the In0.1875Al0.125Ga0.6875As0.5P0.5–GaAsP (P content 50%) heterointerface on GaAs(001) was studied in HSE06 + SOC, where its CBO (GaAs0.5P0.5 relative to In0.1875Al0.125Ga0.6875As0.5P0.5) equals 0.0753 eV, its VBO (In0.1875Al0.125Ga0.6875As0.5P0.5 relative to GaAs0.5P0.5) equals -0.119 eV, its theoretical bandgap of In0.1875Al0.125Ga0.6875As0.5P0.5 equals 1.78 eV and its theoretical bandgap of GaAs0.5P0.5 equals 1.73 eV.
Within r2SCAN+rVV10, a ScPt(110)/MgO(100) stack (remark: this method failed a lab check: work of separation) is found to have a W_sep of 0.910 J m⁻².